| Formula | Case | Functional | Remark | Result |
|---|---|---|---|---|
| protolytic ligand exchange Sn(N(CH$_{3}$)$_{2}$)4 + N$_{2}$H$_{4}$ → Sn(N(CH$_{3}$)$_{2}$)3(NH$_{2}$NH) + HN(CH$_{3}$)$_{2}$ in the gas phase | - | ωB97M-V//ωB97X-D3(BJ) | - | Eckart tunneling factor at the highest transition state (100 °C) 2.9; Eckart tunneling factor at the highest transition state (200 °C) 1.9; Eckart tunneling factor at the highest transition state (300 °C) 1.6; Eckart tunneling factor at the highest transition state (400 °C) 1.4 |
| the gas-phase protolysis Sb(N(CH3)2)3 + N2H4 → Sb(N(CH3)2)2(NH2NH) + HN(CH3)2 | - | ωB97M-V//ωB97X-D3(BJ) | - | Eckart tunneling factor at the highest transition state (100 °C) 2.3; Eckart tunneling factor at the highest transition state (200 °C) 1.7; Eckart tunneling factor at the highest transition state (300 °C) 1.4; Eckart tunneling factor at the highest transition state (400 °C) 1.3 |
| gas-phase HF oxidative addition at the rhodium center of [Rh(acac)(CO)] affording [RhH(acac)F(CO)] | acac: acetylacetonate | ωB97M-V//ωB97X-D3(BJ) | - | Eckart tunneling factor at the highest transition state (100 °C) 2.2; Eckart tunneling factor at the highest transition state (200 °C) 1.6; Eckart tunneling factor at the highest transition state (300 °C) 1.4; Eckart tunneling factor at the highest transition state (400 °C) 1.3 |
| the gas-phase silylation RuF5 + SiHCl3 → Ru(SiCl3)F4 + HF | - | ωB97M-V//ωB97X-D3(BJ) | - | Eckart tunneling factor at the highest transition state (100 °C) 4.2; Eckart tunneling factor at the highest transition state (200 °C) 2.2; Eckart tunneling factor at the highest transition state (300 °C) 1.7; Eckart tunneling factor at the highest transition state (400 °C) 1.5 |
| the gas-phase protolysis W(CH3)5Cl + HCl → W(CH3)4Cl2 + CH4 | - | ωB97M-V//ωB97X-D3(BJ) | - | Eckart tunneling factor at the highest transition state (100 °C) 1.1; Eckart tunneling factor at the highest transition state (200 °C) 1.1; Eckart tunneling factor at the highest transition state (300 °C) 1; Eckart tunneling factor at the highest transition state (400 °C) 1 |
| gas-phase oxidative addition of HF to Ru(CO)$_{3}$ to form RuHF(CO)$_{3}$ | - | ωB97M-V//ωB97X-D3(BJ) | - | Eckart tunneling factor at the highest transition state (100 °C) 1; Eckart tunneling factor at the highest transition state (200 °C) 1; Eckart tunneling factor at the highest transition state (300 °C) 1; Eckart tunneling factor at the highest transition state (400 °C) 1 |
| homogeneous gas-phase protolytic reaction between RuOF$_{4}$ and HCOOH producing RuO(HCOO)F$_{3}$ and HF | - | ωB97M-V//ωB97X-D3(BJ) (ωB97X-V for some structures) | - | Eckart tunneling factor at the highest transition state (100 °C) 1; Eckart tunneling factor at the highest transition state (200 °C) 1; Eckart tunneling factor at the highest transition state (300 °C) 1; Eckart tunneling factor at the highest transition state (400 °C) 1 |
| abstraction reaction B(CH$_{3}$)$_{3}$ + Br → B(CH$_{2}$)(CH$_{3}$)$_{2}$ + HBr in the gas phase | - | ωB97M-V//ωB97X-D3(BJ) | - | Eckart tunneling factor at the highest transition state (100 °C) 1; Eckart tunneling factor at the highest transition state (200 °C) 1; Eckart tunneling factor at the highest transition state (300 °C) 1; Eckart tunneling factor at the highest transition state (400 °C) 1 |
| the gas-phase protolysis Ta(CH3)2Cl2I + HI → Ta(CH3)Cl2I2 + CH4 | - | ωB97M-V//ωB97X-D3(BJ) | - | Eckart tunneling factor at the highest transition state (100 °C) 1.1; Eckart tunneling factor at the highest transition state (200 °C) 1; Eckart tunneling factor at the highest transition state (300 °C) 1; Eckart tunneling factor at the highest transition state (400 °C) 1 |
| ScBr$_{3}$ + Si$_{2}$Cl$_{6}$ → Sc(SiCl$_{3}$)Br$_{2}$ + SiBrCl$_{3}$ (silylation, gas phase) | - | ωB97M-V//ωB97X-D3(BJ) | - | Eckart tunneling factor at the highest transition state (100 °C) 1; Eckart tunneling factor at the highest transition state (200 °C) 1; Eckart tunneling factor at the highest transition state (300 °C) 1; Eckart tunneling factor at the highest transition state (400 °C) 1 |
| gas-phase ligand exchange Ir(acac)3 + BH3 → IrH(acac)2 + BH2OC(CH3)(CHC(CH3)(O)) | acac: acetylacetonate | ωB97M-V//ωB97X-D3(BJ) | - | Eckart tunneling factor at the highest transition state (100 °C) 1.1; Eckart tunneling factor at the highest transition state (200 °C) 1; Eckart tunneling factor at the highest transition state (300 °C) 1; Eckart tunneling factor at the highest transition state (400 °C) 1 |
| homogeneous gas-phase protolytic reaction between Ta(CH$_{3}$O)$_{2}$Br$_{3}$ and CH$_{3}$OH producing Ta(CH$_{3}$O)$_{3}$Br$_{2}$ and HBr | - | ωB97M-V//ωB97X-D3(BJ) | - | Eckart tunneling factor at the highest transition state (100 °C) 1; Eckart tunneling factor at the highest transition state (200 °C) 1; Eckart tunneling factor at the highest transition state (300 °C) 1; Eckart tunneling factor at the highest transition state (400 °C) 1 |
| gas-phase abstraction W((CH3)3CN)2(N(CH3)2)2 + H → W((CH3)3CN)2(CH3NCH2)(N(CH3)2) + H2 | - | ωB97M-V//ωB97X-D3(BJ) | - | Eckart tunneling factor at the highest transition state (100 °C) 2.4; Eckart tunneling factor at the highest transition state (200 °C) 1.7; Eckart tunneling factor at the highest transition state (300 °C) 1.5; Eckart tunneling factor at the highest transition state (400 °C) 1.3 |
| VCl$_{4}$ + Si$_{2}$Cl$_{6}$ → V(SiCl$_{3}$)Cl$_{3}$ + SiCl$_{4}$ (silylation, gas phase) | - | ωB97M-V//ωB97X-D3(BJ) | - | Eckart tunneling factor at the highest transition state (100 °C) 1; Eckart tunneling factor at the highest transition state (200 °C) 1; Eckart tunneling factor at the highest transition state (300 °C) 1; Eckart tunneling factor at the highest transition state (400 °C) 1 |
| gas-phase abstraction from GeCl$_{4}$ by GeH$_{3}$ to form GeCl$_{3}$ and GeH$_{3}$Cl | - | ωB97M-V//ωB97X-D3(BJ) | - | Eckart tunneling factor at the highest transition state (100 °C) 1.1; Eckart tunneling factor at the highest transition state (200 °C) 1.1; Eckart tunneling factor at the highest transition state (300 °C) 1; Eckart tunneling factor at the highest transition state (400 °C) 1 |
| gas-phase abstraction from Ta(CH$_{3}$)$_{3}$Cl$_{2}$ by GeH$_{3}$ to form Ta(CH$_{3}$)$_{3}$Cl and GeH$_{3}$Cl | - | ωB97M-V//ωB97X-D3(BJ) | a structure keeps a stray imaginary mode | Eckart tunneling factor at the highest transition state (100 °C) 1; Eckart tunneling factor at the highest transition state (200 °C) 1; Eckart tunneling factor at the highest transition state (300 °C) 1; Eckart tunneling factor at the highest transition state (400 °C) 1 |
| the gas-phase protolysis Al(C2H5)2F + HF → Al(C2H5)F2 + C2H6 | - | ωB97M-V//ωB97X-D3(BJ) | - | Eckart tunneling factor at the highest transition state (100 °C) 1; Eckart tunneling factor at the highest transition state (200 °C) 1; Eckart tunneling factor at the highest transition state (300 °C) 1; Eckart tunneling factor at the highest transition state (400 °C) 1 |
| gas-phase oxidative addition Mo(EtCp)2 + NH3 → MoH(EtCp)2(NH2) | - | ωB97M-V//ωB97X-D3(BJ) | - | Eckart tunneling factor at the highest transition state (100 °C, singlet path) 3.2; Eckart tunneling factor at the highest transition state (200 °C, singlet path) 2; Eckart tunneling factor at the highest transition state (300 °C, singlet path) 1.6; Eckart tunneling factor at the highest transition state (400 °C, singlet path) 1.4 |
| gas-phase protolysis Pt(MeCp)(CH3)F2 + HF → Pt(MeCp)F3 + CH4 | - | ωB97M-V//ωB97X-D3(BJ) | - | Eckart tunneling factor at the highest transition state (100 °C) 1.9; Eckart tunneling factor at the highest transition state (200 °C) 1.5; Eckart tunneling factor at the highest transition state (300 °C) 1.3; Eckart tunneling factor at the highest transition state (400 °C) 1.2 |
| the gas-phase oxidative addition RhCl(PF3) + CH3OH → RhH(CH3O)Cl(PF3) | - | ωB97M-V//ωB97X-D3(BJ) | - | Eckart tunneling factor at the highest transition state (100 °C, singlet path) 2.4; Eckart tunneling factor at the highest transition state (200 °C, singlet path) 1.7; Eckart tunneling factor at the highest transition state (300 °C, singlet path) 1.5; Eckart tunneling factor at the highest transition state (400 °C, singlet path) 1.3 |
| gas-phase ligand-exchange reaction SiH$_{3}$N(CH$_{3}$)$_{2}$ + SiF$_{4}$ → SiH$_{2}$FN(CH$_{3}$)$_{2}$ + SiHF$_{3}$ | - | ωB97M-V//ωB97X-D3(BJ) | - | Eckart tunneling factor at the highest transition state (100 °C) 1; Eckart tunneling factor at the highest transition state (200 °C) 1; Eckart tunneling factor at the highest transition state (300 °C) 1; Eckart tunneling factor at the highest transition state (400 °C) 1 |